First-principles data

diamond cubic elemental silicon, Au_Si–Sn_Si pair, charge 0, spin 1/2, about Cs symmetry, nucleus: Si with 4 Si at 2.32 to 2.36 Å, 4.7 Å from the atom with the most spin, mean of 2 alike by hybrid DFT (HSE06) => ∫(ρ↑ − ρ↓) dV over the atom's Voronoi cell 0.018 electrons, Ns↑ − Ns↓ in the atom's PAW sphere 0.002 electrons, net p-electron spin within the atom's projector augmented-wave sphere 0.009 electrons
beta-Ga2O3 (C2/m), F on O's site next to Ti on Ga's site, charge +1, spin 1/2, on the O site with 3 Ga at a mean 1.91 Å and the Ga site with 6 O at a mean 2.00 Å, about C1 symmetry, nucleus: Ga with 4 O at 1.83 to 1.86 Å, 3.34 Å from the atom with the most spin by r2SCAN on HSE06 geometries => ∫(ρ↑ − ρ↓) dV over the atom's Voronoi cell 0.003 electrons
3C-carborundum, B_Si–Vac_Si pair, 3C polytype, charge -1, spin 1, about Cs symmetry, nucleus: C with 3 Si at 1.84 to 1.85 Å, 3.4 Å from the atom with the most spin, mean of 2 alike by r2SCAN on HSE06 geometries (remark: the ground state is unsure; may be spin-contaminated) => ∫(ρ↑ − ρ↓) dV over the atom's Voronoi cell 0.682 electrons
wurtzite aluminium nitride, Si_Al–Vac_N pair, charge -1, spin 1/2, about Cs symmetry, nucleus: Si with 3 N at 1.83 to 1.87 Å, part of the defect, 2.78 Å from the atom with the most spin by hybrid DFT (HSE06) => ∫(ρ↑ − ρ↓) dV over the atom's Voronoi cell 0.077 electrons, Ns↑ − Ns↓ in the atom's PAW sphere -0.002 electrons, net p-electron spin within the atom's projector augmented-wave sphere 0.007 electrons, Nd↑ − Nd↓ in the atom's PAW sphere 0.008 electrons
monoclinic hafnium(IV) oxide, La_Hf–Ta_Hf pair, charge +1, spin 1/2, about C1 symmetry, nucleus: Ta with 7 O at 1.89 to 2.23 Å, part of the defect, 3.91 Å from the atom with the most spin by hybrid DFT (HSE06) => ∫(ρ↑ − ρ↓) dV over the atom's Voronoi cell 0.000 electrons
diamond-cubic germanium (Fd-3m), C_Ge–N_Ge pair, at the measured lattice, charge 0, spin 1/2, about C3v symmetry, nucleus: Ge with 4 Ge at 2.44 to 2.50 Å, 3.88 Å from the atom with the most spin, mean of 6 alike by DD-PBE0 on HSE06 geometries => ∫(ρ↑ − ρ↓) dV over the atom's Voronoi cell 0.009 electrons
zinc-blende indium monophosphide, Si_In–Vac_In pair, charge -1, spin 1/2, about C1 symmetry, nucleus: In with 4 P at 2.55 to 2.57 Å, 2.56 Å from the atom with the most spin by hybrid DFT (HSE06) => ∫(ρ↑ − ρ↓) dV over the atom's Voronoi cell 0.004 electrons, Ns↑ − Ns↓ in the atom's PAW sphere -0.004 electrons, net p-electron spin within the atom's projector augmented-wave sphere -0.005 electrons, Nd↑ − Nd↓ in the atom's PAW sphere 0.009 electrons
tetragonal germanium(IV) oxide, Fe_Ge, charge +1, spin 3/2, about D2h symmetry, nucleus: Fe with 6 O at 1.84 to 1.88 Å, part of the defect and with the most spin by PBEsol on HSE06 geometries (remark: not a gapped ground state in this method) => ∫(ρ↑ − ρ↓) dV over the atom's Voronoi cell 2.007 electrons
monoclinic zirconium(IV) oxide, La_Zr–La_Zr pair, charge -1, spin 1/2, about C1 symmetry, nucleus: La with 7 O at 2.25 to 2.44 Å, part of the defect, 4.38 Å from the atom with the most spin by DD-PBE0 on HSE06 geometries (remark: this charge is never the stable one) => ∫(ρ↑ − ρ↓) dV over the atom's Voronoi cell 0.002 electrons
hafnon (hafnium(IV) silicate), N_O–P_Si pair, charge -1, spin 1/2, about C1 symmetry, nucleus: P with 3 O at 1.55 to 1.58 Å and 1 N at 1.56 Å, part of the defect, 3.65 Å from the atom with the most spin by r2SCAN on HSE06 geometries (remark: this charge is never the stable one) => ∫(ρ↑ − ρ↓) dV over the atom's Voronoi cell 0.014 electrons
rutile (titanium(IV) oxide), Al_Ti–F_O pair, charge -1, spin 1/2, about C1 symmetry, nucleus: Ti with 6 O at 1.88 to 2.06 Å, 2.89 Å from the atom with the most spin by hybrid DFT (HSE06) => ∫(ρ↑ − ρ↓) dV over the atom's Voronoi cell 0.066 electrons, Ns↑ − Ns↓ in the atom's PAW sphere 0.001 electrons, Nd↑ − Nd↓ in the atom's PAW sphere 0.066 electrons
wurtzite zinc monoxide, Ag_Zn–Vac_Zn pair, charge 0, spin 1/2, about Cs symmetry, nucleus: Ag with 4 O at 1.89 to 2.29 Å, part of the defect, 4.58 Å from the atom with the most spin by DD-PBE0 on HSE06 geometries => ∫(ρ↑ − ρ↓) dV over the atom's Voronoi cell 0.000 electrons
hexagonal lanthanum sesquioxide (P-3m1), Y_La–Zr_La pair, charge 0, spin 1/2, about Cs symmetry, nucleus: La with 7 O at 2.39 to 2.79 Å, 3.5 Å from the atom with the most spin, mean of 2 alike by PBEsol on HSE06 geometries (remark: this charge is never the stable one) => ∫(ρ↑ − ρ↓) dV over the atom's Voronoi cell 0.070 electrons
cubic carbon (C) (Fd-3m), Pd_C, charge -1, spin 3/2, about Td symmetry, nucleus: Pd with 12 C at 1.87 to 2.58 Å, part of the defect and with the most spin by hybrid DFT (HSE06) => ∫(ρ↑ − ρ↓) dV over the atom's Voronoi cell 0.869 electrons, Ns↑ − Ns↓ in the atom's PAW sphere -0.007 electrons, net p-electron spin within the atom's projector augmented-wave sphere 0.198 electrons, Nd↑ − Nd↓ in the atom's PAW sphere 0.576 electrons, f component of the site's PAW-sphere spin magnetisation 0.004 electrons
ZB gallium monoarsenide, Si_Ga–Vac_Ga pair, charge -1, spin 1/2, about C1 symmetry, nucleus: Ga with 4 As at 2.45 to 2.48 Å, 2.45 Å from the atom with the most spin by hybrid DFT (HSE06) => ∫(ρ↑ − ρ↓) dV over the atom's Voronoi cell 0.016 electrons, Ns↑ − Ns↓ in the atom's PAW sphere -0.002 electrons, net p-electron spin within the atom's projector augmented-wave sphere 0.005 electrons, Nd↑ − Nd↓ in the atom's PAW sphere 0.008 electrons
zinc-blende GeSi (F-43m), Pt_Si, an ordered alloy, charge +1, spin 1/2, about C3v symmetry, nucleus: Ge with 4 Si at 2.40 to 2.41 Å, 6.12 Å from the atom with the most spin, mean of 3 alike by r2SCAN on HSE06 geometries (remark: sensitive to the k-mesh) => ∫(ρ↑ − ρ↓) dV over the atom's Voronoi cell 0.015 electrons
sinoite (disilicon dinitride oxide), Cr_Si, charge 0, spin 1, about C1 symmetry, nucleus: Cr with 1 O at 1.73 Å and 3 N at 1.82 to 1.84 Å, part of the defect and with the most spin by hybrid DFT (HSE06) => ∫(ρ↑ − ρ↓) dV over the atom's Voronoi cell 1.902 electrons, Ns↑ − Ns↓ in the atom's PAW sphere 0.016 electrons, net p-electron spin within the atom's projector augmented-wave sphere 0.010 electrons, Nd↑ − Nd↓ in the atom's PAW sphere 1.886 electrons
cubic gallium monophosphide, Ga_P, charge -1, spin 1/2, about Cs symmetry, nucleus: Ga with 1 Ga at 2.36 Å and 3 P at 2.36 to 2.40 Å, 2.36 Å from the atom with the most spin, mean of 2 alike by DD-PBE0 on HSE06 geometries => ∫(ρ↑ − ρ↓) dV over the atom's Voronoi cell 0.034 electrons
hafnium zirconate (HfZrO4) (Pc), W_Hf–Y_Hf pair, polar orthorhombic phase, Hf and Zr in alternate (001) planes, charge -1, spin 1, about C1 symmetry, nucleus: W with 7 O at 2.03 to 2.29 Å, part of the defect and with the most spin by hybrid DFT (HSE06) => ∫(ρ↑ − ρ↓) dV over the atom's Voronoi cell 1.519 electrons, Ns↑ − Ns↓ in the atom's PAW sphere 0.071 electrons, net p-electron spin within the atom's projector augmented-wave sphere 0.005 electrons, Nd↑ − Nd↓ in the atom's PAW sphere 1.451 electrons, f component of the site's PAW-sphere spin magnetisation 0.001 electrons
low quartz (silicon(IV) oxide), S_O–Cu_i pair, charge 0, spin 1/2, about C1 symmetry, nucleus: Si with 3 O at 1.63 to 1.66 Å, 1 Cu at 2.26 Å and 1 S at 2.42 Å, 2.26 Å from the atom with the most spin by DD-PBE0 on HSE06 geometries (remark: this charge is never the stable one) => ∫(ρ↑ − ρ↓) dV over the atom's Voronoi cell 0.222 electrons
beta-trisilicon tetranitride, Ir_i, charge +1, spin 1, about S6 symmetry, nucleus: Ir with 6 N at 2.46 Å and 6 Si at 2.81 Å, part of the defect and with the most spin by hybrid DFT (HSE06) => ∫(ρ↑ − ρ↓) dV over the atom's Voronoi cell 1.568 electrons, Ns↑ − Ns↓ in the atom's PAW sphere 0.009 electrons, net p-electron spin within the atom's projector augmented-wave sphere 0.007 electrons, Nd↑ − Nd↓ in the atom's PAW sphere 1.557 electrons